Simulation summary

tetragonal ThZrI8 (I-4, No. 82) by HSE06 -> theoretical E_gap 1.8 eV
trigonal MnTcBr6 (P312, No. 149) by r2SCAN+U+rVV10 -> density 4.60 g cm⁻³, formation energy with respect to competing phases -15 meV atom⁻¹